First-principles data

* SiO2(101) (α-cristobalite, 4.9 single SiOH/nm²), reaction O-H* + MoO2Cl2 → O-MoO2Cl* + HCl at a full inhibitor layer of (dimethylamino)trimethylsilane (bound by SiMe3(NMe2) + H* → SiC3H9* + C2H7N; 2.5 per nm²), less one molecule per cell,, 10 Pa gas pressure, 1.63 nm² cell: transition-state theory on optB88-vdW//r2SCAN+rVV10 (remark: not checked against measurements; with estimated vibrations) Arrhenius activation energy of the reaction from the adsorbed state at 400 °C 0.82 eV, base-10 logarithm of the unimolecular rate constant from the adsorbed state in s⁻¹ at 400 °C 7.1, log10 kr (reverse reaction, kr in s⁻¹) at 400 °C 10.2, log10 of the reactive uptake coefficient at 400 °C -5.0